DFT results

[optB88-vdW//rev-vdW-DF2] the reaction Al(CH3CH(CH2)CH3)2Cl* → Al(CH3CH(CH2)CH3)Cl* + CH3CH(CH2)CH3* on Al-terminated θ-CuAl2(001) (remark: this method puts whole depositions too far uphill): energy change of the surface reaction, each species adsorbed on its own = -0.15 eV
[rev-vdW-DF2] the reaction H2O* + I* → HI* + OH* on Ru(0001) (remark: not checked against measurements): energy change of the surface reaction, each species adsorbed on its own = 1.89 eV
[RPBE//r²SCAN+rVV10] otherwise uncovered Si(001)-2×1 surface, one Ge atom buried just below the reacting site, reaction Cl* + H* → HCl(g) (recombinative desorption) at neighbouring atoms of two dimers in one row (Si-Cl and Si-H), A = 2.36 nm² per surface cell (remark: not checked against measurements): reaction energy to the separated products = 2.03 eV
[rev-vdW-DF2//r²SCAN+rVV10] bare Mo(110), reaction AlEt3 → AlEt2* + Et* (AlEt3 = triethylaluminium) at a full inhibitor layer of aniline (bound by aniline → C6H6N* + ½ H2; 2.6 per nm²), less one molecule per cell,, 1.54 nm² cell (remark: not checked against measurements): ΔE_r for forming the adsorbed products from the non-interacting reactants = -1.77 eV
[rev-vdW-DF2] CH₃C(O)CHCCH* → CH₂C(O)CHCCH* + H* on Al/Ir-terminated IrAl(110) (remark: not checked against measurements): energy change of the surface reaction, each species adsorbed on its own = -0.10 eV
[rev-vdW-DF2//r²SCAN+rVV10] clean W(110), reaction Si(nPr)Cl3 → SiC3H7* + Cl* + Cl* + Cl* (Si(nPr)Cl3 = trichloro(propyl)silane), A = 1.13 nm² per cell (remark: not checked against measurements): reaction energy to the adsorbed products relative to the separated reactants (annealed surface) = -5.09 eV
[rev-vdW-DF2] dissociation of adsorbed Al(Me-amd)Cl₂ into adsorbed AlCl₂ and adsorbed Me-amd on the Al/Ni-terminated (110) surface of NiAl, Me-amd: N,N'-dimethylacetamidinate (remark: this method puts whole depositions too far uphill): energy change of the surface reaction, each species adsorbed on its own = 0.39 eV
[HSE06-D3(BJ)//r²SCAN+rVV10] amorphous Al₂O₃ with 7.2×10¹⁴ OH/cm², reaction C2H3O2* + H* → AcOH at a full inhibitor layer of acetic acid (bound by AcOH + OH* → C2H3O2* + H2O; 5.4 per nm²), A = 1.11 nm² per cell (remark: r2SCAN+rVV10 missed its lab check on layers' densities and losses; one patch of a glass that a learned potential made; other bonds change too; the slab has a lower form): reaction energy to the separated products = 1.63 eV, reaction energy for desorption of the gaseous product = 0.31 eV